Pt6IrRh (space group P4/mmm, tetragonal); r²SCAN; magnetic moment 0.00 μB/atom
InPt2S3 (space group P-3m1, trigonal); r²SCAN; formation energy per atom -0.53 eV atom⁻¹
AuPdCa4 (space group P4/mmm, tetragonal); r²SCAN; g(E_F) 0.42 per eV per atom
RhNiNa4O6 (space group C2, monoclinic); r²SCAN+U; electron effective mass m_e* along the b direction 1.2 m₀; effective mass of electrons at an angle of 6° to the crystallographic a axis 3.1 m₀; effective mass of electrons at an angle of 6° to the normal of the ab plane 16 m₀
In4AuPd (space group P4/mmm, tetragonal); r²SCAN; ε″ (interband, 0.5 eV) 51; ε″ (interband, 0.75 eV) 34; ε″ (interband, 1 eV) 24; ε″ (interband, 1.25 eV) 15; ε″ (interband, 1.5 eV) 12; ε″ (interband, 2 eV) 16
Ag2MgAsSe4 (space group I-4); r²SCAN+rVV10; V_zz at the Mg nucleus -0.03 ×10²¹ V/m²; V_zz at the As nucleus -0.90 ×10²¹ V/m²; η of the EFG at As 0.00; magnitude of e²qQ/h at the As site 6.75 MHz; highest-frequency As NQR line 3.37 MHz; V_zz at the Se nucleus 33.4 ×10²¹ V/m²
ScPd3Ga2 (space group P63/mmc); r²SCAN; bulk modulus B_0 139 GPa
Y8BTe3Se3 (space group R-3m); r²SCAN+rVV10; L* value 62; CIE 1976 a* coordinate 4; color parameter b* 7; chroma C* 8
Mn2Te3O8 (space group C2/c, monoclinic); r²SCAN+U shifted to the HSE06 gap; index of refraction at 37° to the a-axis for a wavelength of 589 nm 1.99; refractive index n along [010] at λ = 589 nm 2.01; refractive index at 589 nm at 29° to the c axis 2.12
SrVTeO6 (space group P312); r²SCAN; mean V spin magnetic moment including the spin polarization it induces 1 μ_B
KRb2H3 (space group Immm, orthorhombic); r²SCAN+rVV10; electron density-of-states effective mass 1.0 m₀; conduction-band effective DOS at room temperature 2.6e+19 cm^-3; ΔE to next CB 0.70 eV; effective mass (holes) 1.3 m₀; DOS effective mass m*_DOS (holes) 4.0 m₀; N_V (300 K) 2e+20 cm^-3
Zn2Ba2P2O (space group C2/m, monoclinic); r²SCAN; magnitude of e²qQ/h at the Zn site 10.2 MHz; highest-frequency Zn NQR line 2.85 MHz; V_zz at the P nucleus -2.02 ×10²¹ V/m²; η of the EFG at P 0.85; V_zz at the O nucleus 7.36 ×10²¹ V/m²; η of the EFG at O 0.04
ordered LaIn0.8Al0.2 (space group P4/mmm, tetragonal); r²SCAN; bulk modulus B_0 52 GPa
AuAg2La3 (space group Cmmm, orthorhombic); r²SCAN; ε′(633 nm) -3.1; ε″(633 nm) 14
Tl3LiF6 (space group Fm-3m, cubic); r²SCAN+SOC; r2SCAN+SOC band gap 3.48 eV
BiCaBa2O6 (space group R-3, rhombohedral); r²SCAN; m(O) 0.16 μ_B